1. BaMgCu5P2 (P4/mmm), using the BaMgNi5P2 cell parameters: HSE06 theoretical band gap 0.0 eV
2. IrRhZnGa (F-43m): PBEsol enthalpy of formation -0.5 eV atom⁻¹